Compound & Case & Theory & Remark & Result \\
\hline
InGaZnO$_4$ in the amorphous state & O atom (bonded to 2 Ga and 1 Zn; 2.23 Å from the defect) at interstitial H (charge -1; as a hydroxyl; nearest metals Zn at 2.3 Å, Zn at 2.5 Å, Zn at 2.6 Å, In at 2.7 Å and Ga at 3.3 Å) & r²SCAN & such values missed their lab check; a learned potential made the glass; it may ionize in a larger cell; metals trap two of the electrons, and in HSE06 such forms are almost never as stable as charge +1 & ¹⁷O quadrupole coupling C_Q (eQV_zz/h) 4.52 MHz; electric field gradient asymmetry parameter 0.47 \\
unsupported (111) nanosheet comprising 5 cationic layers of orthorhombic Pca21-HfO$_2$ & polar axis: c, cell: 1x2 (90 Å²), adsorbates: OH⁻ (positive face) and H⁺ (negative face), pairs per cell: 3 & r2SCAN+rVV10 & not checked against measurements; includes the effect of the field from its faces' net charge & surface excess energy per unit area relative to the parent crystal and gaseous H$_2$O at 0 K, averaged over both sides 1.173 J m-2; E$_{rel}$ w.r.t. monoclinic P21/c bulk and H$_2$O(g) at 0 K 373.5 meV per cation; E(products) − E(reactants) per pair of charges put on the faces when the bare slab takes up H$_2$O -2.207 eV \\